HSE06 predicts that PbAg2Cs3Cl9 (P-3m1) has a calculated energy band gap of 0.00 eV. HSE06 predicts that Mn7SmO12 (Im-3) (remark: 4f levels left out) has a calculated energy band gap of 0.00 eV. HSE06 predicts that Na2TiSe3 (C2/m) has a calculated energy band gap of 1.58 eV. r²SCAN predicts that AlPd2La5 (I4/mcm) has a calculated energy band gap of 0.00 eV. GW (G0W0 from r2SCAN) gives BaBS3 (P1) a calculated energy band gap of 3.18 eV. HSE06 predicts that FeAg2F6 (P4_2/mnm) has a calculated energy band gap of 0.00 eV. HSE06 predicts that Cu5MgO8 (F-43m) has a calculated energy band gap of 2.16 eV. HSE06 gives ThAu2Tl2Te4 (C2/m) a calculated energy band gap of 0.93 eV. HSE06 predicts that SrRbBr2Cl (Cmcm) has a calculated energy band gap of 5.84 eV. HSE06 gives TaCuS2 (P6_3mc) a calculated energy band gap of 0.26 eV. r²SCAN gives Tc3Na2O7 (P-1) a calculated energy band gap of 1.21 eV. HSE06 gives VFeZnO4 (C2/m) a calculated energy band gap of 1.77 eV.